DFT results

Calculations on a neutral La-on-Hf antisite in LaHfRh2 (space group P4/mmm) (32-atom cell) with r²SCAN yield a D(E) averaged from about 0.4 eV below to about 0.4 eV above EF of 0.726 states/eV per atom.
With TM, we obtain for FeNi2W (space group No. 123) a D(E) averaged from about 0.4 eV below to about 0.4 eV above EF of 0.779 states/eV per atom.
With HSEsol, we obtain for Ni substituting for Pt in A15 Nb3Pt (space group Pm-3n) (1 in 8) a D(E) averaged from about 0.4 eV below to about 0.4 eV above EF of 0.829 states/eV per atom.
Calculations on Pt(Au) (9-fold site) in BaAu3Si (space group No. 107) (1/15 substitution) with HISS yield a D(E) averaged from about 0.4 eV below to about 0.4 eV above EF of 0.329 states/eV per atom.
With optB88-vdW, we obtain for Y3PtAl3Si2 (space group No. 189) a D(E) averaged from about 0.4 eV below to about 0.4 eV above EF of 0.382 states/eV per atom.
With HSE, we obtain for Pt(Pd) (next to 4 Ag and 8 Pd) in Pd6AuAg (space group No. 123) (1/24 substitution) a D(E) averaged from about 0.4 eV below to about 0.4 eV above EF of 0.730 states/eV per atom.
Calculations on Pb(Al) (next to 6 Al, 2 Nb and 4 Ti) in Ti4NbAl5 (space group No. 8) (1/15 substitution) with r²SCAN yield a D(E) averaged from about 0.4 eV below to about 0.4 eV above EF of 0.686 states/eV per atom.
Calculations on Al(Sn) in IrSn (space group No. 164) (1/18 substitution) with r2SCAN+D3(BJ)+SOC yield a D(E) averaged from about 0.4 eV below to about 0.4 eV above EF of 0.438 states/eV per atom.
With OFR2, we obtain for neutral V(Sb) in Ti4AuSbN2 (space group No. 187) (32-atom supercell) a D(E) averaged from about 0.4 eV below to about 0.4 eV above EF of 0.673 states/eV per atom.
With GGA-PBEsol, we obtain for neutral V(La) in LaNiGeN (space group No. 129) (32-atom supercell) a D(E) averaged from about 0.4 eV below to about 0.4 eV above EF of 0.441 states/eV per atom.
With vdW-DF-cx, we obtain for Ga3BN2As2 (space group Cm) a D(E) averaged from about 0.4 eV below to about 0.4 eV above EF of 0.060 states/eV per atom.
Calculations on Zr(Hf) (next to 1 C and 4 N) in Hf8C3N4 (space group No. 12) (1/16 substitution) with HSE yield a D(E) averaged from about 0.4 eV below to about 0.4 eV above EF of 0.186 states/eV per atom.